Calculated properties

| Formula | Symmetry | Case | Theory | Result |
|---|---|---|---|---|
| Zr4As3 | I-43d | neutral Zr vacancy (V_Zr), 28 atoms per supercell | HSE06 hybrid DFT | electronic DOS in a window of about ±0.4 eV centered on the Fermi energy 0.414 states/eV per atom |
| D03-ordered Fe3Al | - | Ca replacing Fe (Ca_Fe) (next to 4 Al and 4 Fe), 1 in every 24 substituted | r2SCAN meta-GGA | electronic DOS in a window of about ±0.4 eV centered on the Fermi energy 0.688 states/eV per atom; spin polarization P close to the Fermi level -50.14 %; total spin moment per cell 57.09 Bohr magnetons; maximum local spin moment 2.703 Bohr magnetons |